compound, symmetry, system, functional, remark, result
orthorhombic FeIn2TeO8, Cmmm, at 300 kelvin, r2SCAN+U, -, cubic-to-harmonic force ratio in percent at classical thermal displacements 16; four-phonon percentage of the total scattering rate of heat-carrying phonons 7; percentage contribution of tunneling to thermal conductivity 4
cubic hafnium tungstate (HfW2O8), P213, -, r2SCAN, -, static dielectric constant κ 10.3
monoclinic Rb5Li6B11O22, C2, -, r2SCAN, signs depend on the cell's orientation, electro-optic coefficient r63 0.05 pm/V; electro-optic coefficient r32 0.04 pm/V
orthorhombic Cd2ZnTe2Se, Cmc21, hole carriers, r2SCAN + SOC, -, largest ratio of power factor to scattering time at 300 K with a thermopower of at least 100 μV/K in magnitude 4.7 ×10¹⁰ W/(m K² s)